First-principles data

Within hybrid DFT (HSE06), lithium orthosilicate (space group C2, #5) is found to have a theoretical VBM–CBM gap of 7.07 eV.